First-principles data

With transition-state theory on HSE06-D3(BJ)//r2SCAN+rVV10 with a CCSD(T) cluster correction, we obtain for the etch step (*O)2SiF2 + Cl2(g) → (*O)SiClF2 + *OCl (Cl2 breaking the Si-O back bond; once the site has reacted with 1 HF) on α-quartz SiO₂ (10-10) slab, vicinal silanol coverage 7.6 nm⁻² (1.31 nm² cell) (remark: r2SCAN+rVV10 missed its lab check on barriers; a lower path may exist) a log10 of the reaction rate per free site in s⁻¹ from the gas phase at 1 Torr and 25 °C of -56.0, a log10 of the reaction rate per free site in s⁻¹ from the gas phase at 1 Torr and 250 °C of -31.1, a log10 of the reaction rate per free site in s⁻¹ from the gas phase at 1 Torr and 600 °C of -17.6, a log10(k/s⁻¹) for barrier crossing from the adsorbed state at 25 °C of -50.9, a log10(k/s⁻¹) for barrier crossing from the adsorbed state at 250 °C of -24.0 and a log10(k/s⁻¹) for barrier crossing from the adsorbed state at 600 °C of -9.7.